{"formula": "SnPb", "sg": "P4/mmm", "case": "3 + 3 superlattice", "xc": "PET-OMat-S (machine-learned potential)", "volume [A^3/atom]": 30.1}
{"formula": "KNaLi2Te2", "sg": "Pmma", "case": "1 + 1 superlattice", "xc": "MACE-MPA-0+D3(BJ) (machine-learned potential)", "volume [A^3/atom]": 25.8}
{"formula": "trigonal Ga2NP", "sg": "P3m1", "xc": "PET-MAD-S 1.6 (machine-learned potential)", "volume [A^3/atom]": 15.6}
{"formula": "Mg2SeS", "sg": "P4/nmm", "case": "4 + 4 superlattice", "xc": "GGA-PBEsol", "volume [A^3/atom]": 18.8}
{"formula": "monoclinic ordered Ga0.5Al0.5Sb0.5As0.5", "sg": "Pm", "case": "superlattice, 1/1 stacking", "xc": "GGA-PBE", "volume [A^3/atom]": 26.8}
{"formula": "cubic Ba2TaSnO6", "sg": "Fm-3m", "case": "superlattice, 1/1 stacking", "xc": "MACE-MPA-0 (machine-learned potential)", "volume [A^3/atom]": 15.4}
{"formula": "CoRh", "sg": "P4/nmm", "case": "2 + 2 superlattice", "xc": "GGA-PBE", "volume [A^3/atom]": 12.6}
{"formula": "OsAsP", "sg": "P2/m", "case": "1 + 1 superlattice", "xc": "PET-OMat-S (machine-learned potential)", "volume [A^3/atom]": 16.2}